DFT results

Crystal; Space group; System; Method; Result
BaLa2S4; Pnma; T = 300 K; r²SCAN+rVV10; "cubic anharmonic force as a percentage of the harmonic force at classical thermal displacements 18; percentage contribution of four-phonon processes to the scattering of heat-carrying phonons 6; Wigner coherence term as a percentage of total κL 11"
breathing pyrochlore Cr4CuGaS8; -; T = 600 K; r²SCAN; "cubic anharmonic force as a percentage of the harmonic force at classical thermal displacements 23; percentage contribution of four-phonon processes to the scattering of heat-carrying phonons 11; Wigner coherence term as a percentage of total κL 4"
AlClO; Pca21; T = 600 K; r²SCAN+rVV10; "cubic anharmonic force as a percentage of the harmonic force at classical thermal displacements 22; percentage contribution of four-phonon processes to the scattering of heat-carrying phonons 28; Wigner coherence term as a percentage of total κL 11"
CrMn2Se6; C2/m; T = 300 K; r²SCAN+rVV10; "cubic anharmonic force as a percentage of the harmonic force at classical thermal displacements 19; percentage contribution of four-phonon processes to the scattering of heat-carrying phonons 6; Wigner coherence term as a percentage of total κL 1"
S8V7; P-1; T = 300 K; r²SCAN; "cubic anharmonic force as a percentage of the harmonic force at classical thermal displacements 17; percentage contribution of four-phonon processes to the scattering of heat-carrying phonons 3; Wigner coherence term as a percentage of total κL 3"
I3Sc; R-3; T = 300 K; r²SCAN+rVV10; "cubic anharmonic force as a percentage of the harmonic force at classical thermal displacements 20; percentage contribution of four-phonon processes to the scattering of heat-carrying phonons 12; Wigner coherence term as a percentage of total κL 6"
GeSi; P-3m1; T = 300 K; r²SCAN; "cubic anharmonic force as a percentage of the harmonic force at classical thermal displacements 14; percentage contribution of four-phonon processes to the scattering of heat-carrying phonons 7; Wigner coherence term as a percentage of total κL 0.00"
half-Heusler LiPZn; -; T = 300 K; r²SCAN; "cubic anharmonic force as a percentage of the harmonic force at classical thermal displacements 22; percentage contribution of four-phonon processes to the scattering of heat-carrying phonons 7; Wigner coherence term as a percentage of total κL 1"
wurtz-stannite Cu2FeS4Si; -; T = 300 K; r²SCAN; "cubic anharmonic force as a percentage of the harmonic force at classical thermal displacements 20; percentage contribution of four-phonon processes to the scattering of heat-carrying phonons 11; Wigner coherence term as a percentage of total κL 3"
BFMg2O3; Pnma; T = 600 K; r²SCAN; "cubic anharmonic force as a percentage of the harmonic force at classical thermal displacements 19; percentage contribution of four-phonon processes to the scattering of heat-carrying phonons 13; Wigner coherence term as a percentage of total κL 22"
Cu4NiSi2S7; P1; at 600 K; r²SCAN; "cubic anharmonic force as a percentage of the harmonic force at classical thermal displacements 29; percentage contribution of four-phonon processes to the scattering of heat-carrying phonons 22"
AgMnCr4S8; F-43m; at 300 K; r²SCAN; "cubic anharmonic force as a percentage of the harmonic force at classical thermal displacements 18; percentage contribution of four-phonon processes to the scattering of heat-carrying phonons 6; Wigner coherence term as a percentage of total κL 2"
BMg2N3Zn; P63/mmc; T = 600 K; r²SCAN; "cubic anharmonic force as a percentage of the harmonic force at classical thermal displacements 24; percentage contribution of four-phonon processes to the scattering of heat-carrying phonons 16; Wigner coherence term as a percentage of total κL 2"
α-Cl4Th; -; T = 600 K; r²SCAN+rVV10; "cubic anharmonic force as a percentage of the harmonic force at classical thermal displacements 24; percentage contribution of four-phonon processes to the scattering of heat-carrying phonons 13; Wigner coherence term as a percentage of total κL 18"
O5Se2Ti2Y2; I4/mmm; T = 300 K; r²SCAN; "cubic anharmonic force as a percentage of the harmonic force at classical thermal displacements 16; percentage contribution of four-phonon processes to the scattering of heat-carrying phonons 9; Wigner coherence term as a percentage of total κL 8"
Te; R-3; at 300 K; r²SCAN+rVV10; "cubic anharmonic force as a percentage of the harmonic force at classical thermal displacements 21; percentage contribution of four-phonon processes to the scattering of heat-carrying phonons 9; Wigner coherence term as a percentage of total κL 7"
F2OSeTb2; P63/m; T = 600 K; r²SCAN; "cubic anharmonic force as a percentage of the harmonic force at classical thermal displacements 22; percentage contribution of four-phonon processes to the scattering of heat-carrying phonons 9; Wigner coherence term as a percentage of total κL 22"
BaS4Sc2; Pnma; T = 300 K; r²SCAN; "cubic anharmonic force as a percentage of the harmonic force at classical thermal displacements 17; percentage contribution of four-phonon processes to the scattering of heat-carrying phonons 4; Wigner coherence term as a percentage of total κL 8"
Ba3In2O11Zn5; F-43m; T = 300 K; r²SCAN; "cubic anharmonic force as a percentage of the harmonic force at classical thermal displacements 20; percentage contribution of four-phonon processes to the scattering of heat-carrying phonons 5; Wigner coherence term as a percentage of total κL 17"
Ag2As2BaCa; P-3m1; T = 300 K; r²SCAN+rVV10; "cubic anharmonic force as a percentage of the harmonic force at classical thermal displacements 22; percentage contribution of four-phonon processes to the scattering of heat-carrying phonons 15; Wigner coherence term as a percentage of total κL 7"
O9Rb2Si4; P63/m; T = 300 K; r²SCAN; "cubic anharmonic force as a percentage of the harmonic force at classical thermal displacements 13; percentage contribution of four-phonon processes to the scattering of heat-carrying phonons 7; Wigner coherence term as a percentage of total κL 11"
FeLaO6Te; P-31c; T = 300 K; r²SCAN+U; "cubic anharmonic force as a percentage of the harmonic force at classical thermal displacements 14; percentage contribution of four-phonon processes to the scattering of heat-carrying phonons 4; Wigner coherence term as a percentage of total κL 6"
Ca2Se6Tl3U; C2/m; T = 300 K; r²SCAN+rVV10; "cubic anharmonic force as a percentage of the harmonic force at classical thermal displacements 20; percentage contribution of four-phonon processes to the scattering of heat-carrying phonons 15; Wigner coherence term as a percentage of total κL 11"
langasite Ba3Fe3O14Si2Ta; -; T = 600 K; r²SCAN+U; "cubic anharmonic force as a percentage of the harmonic force at classical thermal displacements 23; percentage contribution of four-phonon processes to the scattering of heat-carrying phonons 15; Wigner coherence term as a percentage of total κL 45"
In2O6Rb3Tl; C2/m; T = 600 K; r²SCAN; "cubic anharmonic force as a percentage of the harmonic force at classical thermal displacements 28; percentage contribution of four-phonon processes to the scattering of heat-carrying phonons 15; Wigner coherence term as a percentage of total κL 19"
NaO6RuSr3; R-3c; T = 600 K; r²SCAN; "cubic anharmonic force as a percentage of the harmonic force at classical thermal displacements 23; percentage contribution of four-phonon processes to the scattering of heat-carrying phonons 10; Wigner coherence term as a percentage of total κL 18"
Bi2O5Ti; Cmc21; T = 300 K; r²SCAN; "cubic anharmonic force as a percentage of the harmonic force at classical thermal displacements 15; percentage contribution of four-phonon processes to the scattering of heat-carrying phonons 20; Wigner coherence term as a percentage of total κL 35"
S2Te; C2; T = 300 K; r²SCAN+rVV10; "cubic anharmonic force as a percentage of the harmonic force at classical thermal displacements 20; percentage contribution of four-phonon processes to the scattering of heat-carrying phonons 11; Wigner coherence term as a percentage of total κL 2"
CsHfNaO3; Cmcm; T = 300 K; r²SCAN; "cubic anharmonic force as a percentage of the harmonic force at classical thermal displacements 18; percentage contribution of four-phonon processes to the scattering of heat-carrying phonons 13; Wigner coherence term as a percentage of total κL 4"
NdS6Yb3; P21/m; T = 300 K; r²SCAN+rVV10; "cubic anharmonic force as a percentage of the harmonic force at classical thermal displacements 20; percentage contribution of four-phonon processes to the scattering of heat-carrying phonons 6; Wigner coherence term as a percentage of total κL 4"
BiO5PV; P-1; T = 600 K; r²SCAN+U; "cubic anharmonic force as a percentage of the harmonic force at classical thermal displacements 20; percentage contribution of four-phonon processes to the scattering of heat-carrying phonons 12; Wigner coherence term as a percentage of total κL 14"
Cu3Sb4Sm3; I-43d; T = 600 K; r²SCAN; "cubic anharmonic force as a percentage of the harmonic force at classical thermal displacements 24; percentage contribution of four-phonon processes to the scattering of heat-carrying phonons 8; Wigner coherence term as a percentage of total κL 18"